Calculations on Cu2InGaTe4 [#82] (temperature: 300, mass of: Te, mass: 79.0) with Boltzmann equation in r2SCAN+rVV10, with Te's mass set to 79 yield an orientation-averaged phonon thermal conductivity at 300 K from the Boltzmann transport equation using r²SCAN and a modified mass for one element of 8.15 W/(m K), a maximum directional κL at 300 K from the r2SCAN phonon Boltzmann transport equation with one element's mass modified of 8.26 W/(m K), a minimum over directions of the lattice thermal conductivity κl at 300 K from r2SCAN Boltzmann transport with mass substitution on one element of 7.93 W/(m K), a r2SCAN-BTE phonon thermal conductivity anisotropy factor (highest/lowest direction) at 300 K after changing the atomic mass of one element of 1.04, a direction-averaged κL at 300 K without isotope scattering (r2SCAN phonon BTE, modified atomic mass for one element) of 8.20 W/(m K) and a r²SCAN BTE mode-averaged phonon linewidth normalized by frequency at 300 K with mass substitution on one element of 1.96 %.